Co5Ir [C2/m] was studied in r2SCAN meta-GGA, where its average Bader volume of Co equals 10.7 Å³ and its average Bader volume of Ir equals 17.0 Å³.
Within r2SCAN+U shifted to the HSE06 gap, CaMn2O4 [Fddd] is found to have a direct optical absorption onset E_onset at 1 μm⁻¹ of 3.98 eV, a computed blueshift of the absorption onset from the bandgap of 0.40 eV, a direct optical absorption onset E_onset at 10 μm⁻¹ of 4.83 eV, a linear absorption coefficient (direct transitions, 589 nm) of 0.00 per μm and an ideal PCE at 0.5 μm absorber thickness (direct transitions only) of 0.1 %.
Within r2SCAN meta-GGA, Sc3Ag2In4 [C2/m] is found to have a Sc-3d N(E_F) per eV per Sc atom of 0.95, an Ag-4d N(E_F) per eV per Ag atom of 0.062, an In-5s N(E_F) per eV per In atom of 0.024 and an In-5p N(E_F) per eV per In atom of 0.29.
Within r2SCAN meta-GGA, MgCo [Fd-3m] is found to have a DOS(E_F) of 0.75 per eV per atom.
Within r2SCAN meta-GGA, V2CrGa [Ama2] is found to have a minimum V–Cr interatomic distance of 2.40 Å, a d_NN(V–V) of 2.40 Å and a minimum V–Ga interatomic distance of 2.66 Å.
Sr3Sc2O5Cl2 [I4/mmm] was studied in r2SCAN meta-GGA, where its electron mass m* in the basal (ab) plane equals 0.57 m₀.
Within r2SCAN meta-GGA, SrPb(OH)2Br2 [Cm] is found to have a hole eff. mass (7° from a) of 1.0 m₀, a hole effective mass at 7° from the normal to the ab plane of 3.6 m₀ and a hole effective mass along b of 5.1 m₀.
Within r2SCAN meta-GGA, Tl2CuInF6 [Fm-3m] is found to have a computed direct band gap with SOC of 0.86 eV.
Within r2SCAN+rVV10, Na2Pb3NpSe6 [C2/m] is found to have a magnitude of the Np spin magnetic moment with spin-orbit coupling of 2.92 μB.
La3NiAlS7 [P6_3] was studied in r2SCAN meta-GGA, where its average Bader volume of La equals 20.8 Å³, its average Bader volume of Ni equals 10.7 Å³, its average Bader volume of Al equals 4.9 Å³ and its average Bader volume of S equals 27.8 Å³.
Within r2SCAN meta-GGA, Zr2NiZn3 [P6_3/mmc] is found to have a free-carrier plasma frequency of 3.62 eV, an rms electron group velocity at E_F of 3.20 ×10⁵ m/s, a ρ·λ of 13.7 ×10⁻¹⁶ Ω m², a lowest free-carrier plasma energy of 2.95 eV, a largest principal value of ω_p of 3.92 eV and a figure of merit ρλ along the optimal transport axis of 11.9 ×10⁻¹⁶ Ω m².
Within r2SCAN meta-GGA, Rh6PtZn [C2/m] is found to have a Bader partial charge averaged over Rh sites of -0.03 e, a Bader partial charge averaged over Pt sites of -0.31 e and a Bader partial charge averaged over Zn sites of 0.51 e.
CoSbF5 [C2/c] was studied in r2SCAN+U, where its average Bader volume of Co equals 9.5 Å³, its average Bader volume of Sb equals 17.6 Å³ and its average Bader volume of F equals 13.3 Å³.
Mg3MnO4 [Pm-3m] was studied in r2SCAN+U, where its m_e* equals 0.35 m₀.
Y2Pt6CuB [R-3m] was studied in r2SCAN meta-GGA, where its Y-4d N(E_F) per eV per Y atom equals 0.39, its Pt-5d N(E_F) per eV per Pt atom equals 0.24, its Cu-3d N(E_F) per eV per Cu atom equals 0.13 and its B-2p N(E_F) per eV per B atom equals 0.28.
Mg3Ag12Zn [P4/mmm] was studied in r2SCAN meta-GGA, where its computed E_gap equals 0.00 eV.